Computed values

| formula | space group | case | method | remark | total energy with respect to the Cm configuration with 64% unlike-atom pairs [meV/atom] |
|---|---|---|---|---|---|
| Cd₃PbSe₂S₂ | #1 | ordered Cm structure with 54% unlike-atom pairs | r2SCAN meta-GGA | doubtful: it includes the strain energy of another functional's geometry | 18.70 |